Simulation summary

DFT (r2SCAN) run on Cl solute at the 52.2° asymmetric (3 -4 0)/(2 -11 10) boundary, Σ75, in FCC Rh, energetically lowest configuration sampled, 3.69 solute atoms per square nanometre (remark: the solute changed the boundary's structure) finished: minimum Cl–Rh separation = 2.28 Å, avg. Bader charge (Cl solutes) = -0.42 e, avg. Voronoi volume (Cl solutes) = 16.8 Å^3